Computed values

DFT-PBEsol predicts that ZrO2 with the tetragonal P42/nmc structure (polar-phase (011) in-plane lattice, ε∥ = +2%, this phase in its lowest-energy epitaxial orientation) (remark: not checked against measurements) has a calculated electronic band gap of 4.03 eV. r²SCAN+rVV10//rev-vdW-DF2 predicts that ZrF4* + AlCl3* → AlCl3F* + ZrF3* on the Al-terminated (110) surface of D0₂₃ ZrAl3 (remark: the same calculation in rev-vdW-DF2 missed its lab check) has a reaction barrier referenced to the separately adsorbed reactants of 1.26 eV. DFT-HSE06 gives a complex of a Zr dopant on an Al site and a N interstitial in wurtzite AlN (charge -1, spin 1/2, about C1 symmetry, nucleus: N with 4 Al at 1.82 to 1.96 Å, 4.5 Å from the atom with the most spin) (remark: this charge is never the stable one) a principal component of A(¹⁴N) with the smallest absolute value of 12.3 MHz, a principal component of A(¹⁴N) with the second-largest magnitude of 12.5 MHz, a largest-magnitude principal value of the ¹⁴N hyperfine tensor of 21.6 MHz and a core spin-polarisation contribution to the ¹⁴N Fermi contact term of -2.78 MHz. DD-PBE0 on HSE06 geometries predicts that vanadium (V, which isn't a vacancy) on Ti's site in tetragonal SrTiO3 (I4/mcm) (charge 0, spin 1/2, about C1 symmetry, nucleus: O with 1 V at 1.94 Å, 1 Ti at 1.95 Å and 2 Sr at 2.64 to 2.67 Å, 1.94 Å from the atom with the most spin) (remark: some of the distortion may be the host's own) has a ¹⁷O hyperfine coupling (Axx + Ayy + Azz)/3 of 2.60 MHz, a ¹⁷O anisotropic hfi parameter (A∥ − a)/2 of -4.45 MHz, a nuclear quadrupole coupling constant of ¹⁷O of -2.15 MHz and a net unpaired spin inside the atomic Voronoi polyhedron of 0.022 electrons. DFT-r2SCAN predicts that a Mo dopant on a Ti site in rutile (TiO2) (μ_tot(q = +1) = 1 μB, μ_tot(q = 0) = 2 μB) (remark: depends on the cell's size; from an extrapolated curve; such values missed their lab check) has an E_rel (q = 0, from the q = +1 geometry) of 0.58 eV and a S (q = 0, from the q = +1 geometry) of 17. DFT-r2SCAN predicts that an O atom (bonded to 4 Zn; 3.23 Å from the defect) at interstitial H (charge +1; as a hydroxyl; nearest metals Zn at 2.4 Å, Zn at 2.4 Å, Zn at 2.5 Å, Zn at 2.5 Å and In at 3.0 Å) in amorphous In-Zn-O with In:Zn = 1:3 (remark: such values missed their lab check; a learned potential made the glass; includes a lasting rearrangement of the glass) has a ¹⁷O C_Q of -1.31 MHz and a quadrupole asymmetry parameter η of 0.39. DFT-r2SCAN gives an In atom (with a share of the trapped electrons; neighbours O at 2.19 and 2.22 Å; nearest metal Ga at 3.28 Å; 2.49 Å from the defect) at an O vacancy holding one H (charge -1; as H on metal; the missing O was bonded to 1 In and 2 Ga; nearest metals Ga at 1.8 Å, Ga at 2.0 Å, In at 2.5 Å, Zn at 3.3 Å and Ga at 3.4 Å) in amorphous oxide with a metal composition of In:Ga:Zn = 1:4:1 (remark: a learned potential made the glass; it may ionize in a larger cell; metals trap two of the electrons, and in HSE06 such forms are almost never as stable as charge +1) a defect-induced increase in the s-electron population of the atom's sphere of 0.40. DD-PBE0 on HSE06 geometries gives Ti at an interstitial site in Ge-I (at the measured lattice, charge +2, spin 1, about C3v symmetry, nucleus: Ge with 4 Ge at 2.45 to 2.57 Å and 1 Ti at 2.83 Å, 2.83 Å from the atom with the most spin, mean of 3 alike) (remark: the isotropic part lacks core polarization) an a_iso(⁷³Ge) of 1.58 MHz and an anisotropic ⁷³Ge hyperfine coupling constant b (A∥ = a + 2b) of -0.69 MHz. optB86b-vdW on r²SCAN geometries gives vacancy-assisted Y migration in MoC (#187) (occupying the Mo lattice site, associated with a missing Mo atom) (remark: the same calculation in r2SCAN missed its lab check) a Q at fixed vacancy concentration of 2.35 eV. r²SCAN with half a core hole gives an O atom (neighbours Ga at 1.89 Å (which has 4 O), In at 2.11 Å (5 O), In at 2.21 Å (6 O), In at 2.41 Å (6 O)) in amorphous In-Ga-O with In:Ga = 2:1 (non-defective cell, melt-quench realization 3, spectrum broadened by 1 eV, photon energies calibrated using the experimental ZnO peak) (remark: such values missed their lab check; a learned potential made the glass) an oxygen K-edge XAS onset (0.25 Mb cross-section threshold) of 531.30 eV, a center of mass of the O K-edge XAS spectrum between 528 and 548 eV of 538.79 eV, a photon energy of the 1st of 3 absorption maxima at the oxygen K edge of 533.5 eV, an O K-edge absorption peak energy (2nd of 3 peaks) of 539.1 eV and an O K-edge absorption peak energy (3rd of 3 peaks) of 540.3 eV. LDA on PBEsol geometries predicts that randomly placed F atoms on Ni sites in Ni2Si (#62) (defect-to-lattice-site ratio 6.2:100, corresponding to 9% of the nickel positions) (remark: many defects may have changed form on relaxing) has a density of states at the Fermi level of 0.40 states/(eV atom). ωB97M-V/SMD//B3LYP-D4 predicts that the third transition state in the aqueous cleavage of the Si-P bond of SiF3-PH2 (a cluster model of phosphorus-doped silicon) by water (3 further explicit waters, in pure water, associative path; at this point: 2 H transfers) has a WBI(Si–P_leaving) of 0.76, a central Si atomic charge (IAO) of 1.81 e and an IAO charge on the leaving P of 0.04 e. binary-encounter-Bethe (BEB) theory on Hartree-Fock orbitals with an ωB97M-V threshold gives gaseous CdS (name: cadmium monosulfide) (remark: this method missed its lab check) a maximum total EI cross section of 9.96 Å². LAK on r²SCAN geometries predicts that an In atom (bonded to 5 O; 3.21 Å from the defect) at an O vacancy holding one H (charge +1; as H on metal; the missing O was bonded to 2 In and 1 Ga; nearest metals In at 1.8 Å, In at 2.2 Å, Ga at 2.8 Å, In at 3.2 Å and In at 3.6 Å) in amorphous oxide with a metal composition of In:Ga:Zn = 10:1:1 (remark: such values missed their lab check, which had only other elements; a learned potential made the glass) has a QCC C_Q for In-115 of -222 MHz. r²SCAN + one-dimensional multiphonon theory with HSE06 coupling predicts that Ru on Si's site in 3C-SiC (F-43m) (net spin 1 μB at charge +1 and 0 μB at charge 0) (remark: other routes probably dominate; such values missed their lab check badly, and real capture can be far faster) has a σp (direct multiphonon, 300 K, q = 0) of 2.8e-22 cm². rev-vdW-DF2//r²SCAN+rVV10 predicts that the reaction Zn-O-H* + TiCl4 → Zn-O-TiCl3* + HCl (next cycle's ligand exchange; following O-H* + ZnMe2 → O-ZnMe* + CH4 and then O-ZnMe* + H2O → O-Zn(OH)* + CH4; the grafted Zn is bonded to one O and one OH of the surface) on α-cristobalite SiO2(101) slab with 4.9 single Si–OH groups per square nanometer of surface (slab area 1.63 nm² per cell) (remark: not checked against measurements; other bonds change too) has an overall reaction energy ΔE (isolated reactants → isolated products) of -0.31 eV, an E(adsorbed products before desorption) − E(separated reactants) of -0.60 eV and a desorption energy of the gas-phase product of 0.29 eV. ωB97M-V//ωB97X-D3(BJ) predicts that the reactant complex of the gas-phase ligand exchange Ru(EtCp)(dmpd) + AlCl3 → Ru(EtCp)Cl + Al(dmpd)Cl2 (singlet; dmpd: 2,4-dimethylpentadienyl) (remark: not checked against measurements) has a H − H(separated reactants) at 298 K of -134.0 kJ/mol. r²SCAN ΔSCF on r²SCAN+rVV10 geometries gives a C atom (in C5CrO5; bonded to O and Cr; one of 5 alike) of the adsorbed product of the step Cr(CO)6 → Cr(CO)5* + CO on β-Si3N4(0001) with 6.0 NH2 and 6.0 NH per nm² (coverage 0.67 per nm²) (remark: its lab check passed, but had no case like this; the product may have lower forms; less sure, as electrons probably drifted into a level that the hole pulls down) a C 1s binding energy (referenced to the vacuum level of the adsorbate-free surface, calibrated to one measured line) of 290.85 eV. DFT-r2SCAN gives an O atom (bonded to 2 In and 1 Ga; 3.88 Å from the defect) at interstitial H (charge +1; as a hydroxyl; nearest metals Ga at 2.4 Å, In at 2.5 Å, Ga at 2.5 Å, Ga at 2.8 Å and Ga at 3.0 Å) in amorphous oxide with a metal composition of In:Ga:Zn = 2:3:1 (remark: such values missed their lab check; a learned potential made the glass; includes a lasting rearrangement of the glass) a ¹⁷O C_Q of 4.67 MHz and a quadrupole asymmetry parameter η of 0.09. HSE06-D3(BJ)//r²SCAN+rVV10 predicts that the reaction GeCl3* + H* → GeCl2* + HCl(g) (elimination from an adsorbed fragment; the group's Cl leaves with the other site's H) at two bonded surface atoms (Si-GeCl3 and Si-H) on Si(110) with all other surface sites terminated by H (slab area 1.25 nm² per cell) (remark: not checked against measurements; the saddle may be that of another motion) has an Ea of 2.38 eV and a transition-state energy relative to the adsorbed products of 0.37 eV. ωB97M-V/SMD//B3LYP-D4 predicts that the first intermediate in the aqueous cleavage of the Si-O bond of Si(OH)3-OH by H2PO4⁻ (3 further explicit waters, etchant at 1 mol/L, associative path; at this point: adduct) has a WBI(Si–O_leaving) of 0.65, a central Si atomic charge (IAO) of 1.87 e and an IAO charge on the leaving O of -0.89 e. DD-RSH-CAM gives a Ba dopant on a Ge site in alpha-GeSe (#62) an only stable charge state of 0.00 e. ωB97M-V/SMD//B3LYP-D4 gives B–N bond cleavage in B(NH2)(OH)–NHB(NH2)2 (cluster model of BN) by aqueous H3PO4 (1 M etchant, 3 more waters treated explicitly, associative channel) (remark: this method missed its lab check) a relative Gibbs energy of the pre-reactive complex (25 °C, separated reactants as zero) of 1.0 kJ/mol, a ΔG at 25 °C from the separated reactants to the first transition state (B–O bond formation with hydrogen transfer) of 23.2 kJ/mol, a free energy of intermediate 1 (adduct) at 25 °C with respect to the separated reactants of -25.8 kJ/mol, a Gibbs free energy change from the isolated reactants to the second transition state (involving 2 H transfers) at 25 °C of -0.8 kJ/mol, a relative free energy at 25 °C of the adduct formed as the second intermediate, with the sum of the isolated reactants set to zero of -41.5 kJ/mol and a G_rel of the 3rd TS (B-N bond-breaking step, T = 25 °C, zero at isolated reactants) of 7.1 kJ/mol. optB86b-vdW predicts that a bilayer of PtSSe (S-Pt-Se from the bottom) on GaS sliding from AbbA BcA to AbbA CaB stacking (sites lettered from the bottom, anions in capitals, strained to a common lattice) (remark: not checked against measurements) has a lattice parameter a of 3.608 angstrom, a change in the potential step ΔV = V(vacuum above) − V(vacuum below) of 124.3 mV and a half the magnitude of the change in 2D out-of-plane polarization on switching of 0.550 pC/m.